Calculated properties

Calculations on Li3MgTaO5 (space group P-1) with r²SCAN yield a calculated bandgap energy of 4.73 eV.

Calculations on Lu2Cr3O12 (space group P1) with r2SCAN+U yield a calculated bandgap energy of 2.76 eV.

Calculations on Ba₂BeBiN (space group Cmcm) with HSE yield a calculated bandgap energy of 0.48 eV.

With r2SCAN+U, we obtain for Ba₂NiPoO₆ (space group Fm3̄m) a calculated bandgap energy of 0.06 eV.

Calculations on ZnGa2SiSb4 (space group I-4) with HSE06+D3 yield a calculated bandgap energy of 0.73 eV.

Calculations on MnCrSBr₂ (space group Cm) with r2SCAN+rVV10 yield a calculated bandgap energy of 0.67 eV.

With HSE, we obtain for Na₃Bi₃O₈ (space group Pm) a calculated bandgap energy of 2.43 eV.

Calculations on CsLi4I3Cl2 (space group P-4m2) with HSE yield a calculated bandgap energy of 5.38 eV.

With DD-r2SCANH with spin-orbit coupling, we obtain for Tl₂AuNbO₄ (space group Amm2) a calculated bandgap energy of 2.61 eV.

Calculations on LaBO₃ (space group R3̄c) with r²SCAN yield a calculated bandgap energy of 5.10 eV.

Calculations on VReO6 (space group Pc) with HSE yield a calculated bandgap energy of 1.95 eV.

Calculations on BaMnZnAs₂ (space group P4/nmm) with HSE yield a calculated bandgap energy of 0.65 eV.

Calculations on Hf₂TeBr₆ (space group C2/m) with HSE yield a calculated bandgap energy of 2.28 eV.

With HSE, we obtain for K2Y4Cu4Se9 (space group C2/m) a calculated bandgap energy of 1.54 eV.

With GGA-PBE, we obtain for AgCrS2 (space group R-3m) a calculated bandgap energy of 0.83 eV.

Calculations on CsSrCl₃ (space group P4/mbm) with HSE yield a calculated bandgap energy of 6.62 eV.

With HSE, we obtain for CsLiPbO₃ (space group P2₁/m) a calculated bandgap energy of 2.78 eV.

With rev-vdW-DF2, we obtain for PtGeI₆ (space group R3) a calculated bandgap energy of 0.58 eV.

Calculations on CuHgSBr (space group Pmma) with HSE yield a calculated bandgap energy of 1.90 eV.

Calculations on LiF (space group P4₂/mnm) with HSE yield a calculated bandgap energy of 9.84 eV. In the lab, LiF (Fm-3m) shows a band gap of 13.7 eV (single crystal, direct).

Calculations on MgHfO₃ (space group R3̄) with r2SCAN+rVV10 yield a calculated bandgap energy of 5.59 eV.

Calculations on BaI₂ (space group P4₂/mnm) with GGA-PBE yield a calculated bandgap energy of 3.86 eV.

Calculations on LuMgRhSn (space group F4̄3m) with GGA-PBE yield a calculated bandgap energy of 0.00 eV.

Calculations on Cs₂TlInF₆ (space group Fm3̄m) with PBE0 yield a calculated bandgap energy of 6.21 eV.

Calculations on Nb₉Rh (space group P4/m) with GGA-PBE yield a calculated bandgap energy of 0.00 eV.

Calculations on LiFeSi2O6 (space group P21) with r2SCAN+U yield a calculated bandgap energy of 2.54 eV.

Calculations on NaSrAgC₄ (space group R3m) with HSE06 with spin-orbit coupling yield a calculated bandgap energy of 3.86 eV.

Calculations on Cs₂CdHfO₄ (space group P2/m) with HSE yield a calculated bandgap energy of 3.32 eV.

Calculations on Li₂SnN₂ (space group P3̄m1) with HSE yield a calculated bandgap energy of 3.18 eV.

With r2SCAN+U, we obtain for Ni₇Ti₂O₁₁ (space group P1̄) a calculated bandgap energy of 2.77 eV.

With HSE, we obtain for BiAlO₃ (space group Cm) a calculated bandgap energy of 3.11 eV.

Calculations on KReO₄ (space group I4₁/a) with HSE yield a calculated bandgap energy of 5.67 eV.